WPo₃Se₈ in R3̄m by DFT-LDA (remark: doubtful: it includes the strain energy of another functional's geometry) -> formation energy from the elements -0.1 eV atom⁻¹
SrY₂S₃ in P3̄m1, P3̄m1 configuration 2 prior to optimization by hybrid DFT (HSE06) (remark: doubtful: it includes the strain energy of another functional's geometry) -> formation energy from the elements -2.2 eV atom⁻¹
Cr3C2 in Cmcm by DFT (PBEsol) -> formation energy from the elements -0.2 eV atom⁻¹ [lab value: Cr3C2 (orthorhombic, Pnma): formation enthalpy -88.8 kJ/mol (298 K)]
Sc₄GeTe₃ in Pm3̄m by hybrid DFT (HSE06) (remark: doubtful: it includes the strain energy of another functional's geometry) -> formation energy from the elements -1.2 eV atom⁻¹
ordered Hf₀.₅Zr₀.₅W₂ in F4̄3m by DFT (r2SCAN) -> formation energy from the elements -0.2 eV atom⁻¹
Pb₂Zn₅S₅Se₂ in R3m by DFT (PBEsol) -> formation energy from the elements -0.6 eV atom⁻¹
Fe₃As in Pm3̄n by DFT (r2SCAN) -> formation energy from the elements 0.0 eV atom⁻¹
PbGeAs2 in I-42d by DFT (r2SCAN) -> formation energy from the elements 0.0 eV atom⁻¹
MnFePtNi in P4mm by MACE-MPA-0 (machine-learned potential) (remark: not the ground state) -> formation energy from the elements -0.1 eV atom⁻¹
Pd₆PbSb in P4/mmm by hybrid DFT (HSE06) (remark: doubtful: it includes the strain energy of another functional's geometry) -> formation energy from the elements -0.5 eV atom⁻¹
Sb₄S₃ in R3̄m by r2SCAN+D3(BJ) -> formation energy from the elements -0.2 eV atom⁻¹
PbSi6CGe6 in Cm by WC (remark: doubtful: it includes the strain energy of another functional's geometry) -> formation energy from the elements 0.2 eV atom⁻¹
ordered Hg₂Se₀.₅S₀.₅ in R3̄m by MACE-MPA-0 (machine-learned potential) -> formation energy from the elements 0.0 eV atom⁻¹
MnCd₂ in P4/mmm by DFT (PBEsol) (remark: not the ground state) -> formation energy from the elements 0.3 eV atom⁻¹
TiNb₃SSe₇ in P3m1 by rVV10 -> formation energy from the elements -0.9 eV atom⁻¹
TiSnO₄ in I4̄m2 by DFT (PBEsol) -> formation energy from the elements -2.4 eV atom⁻¹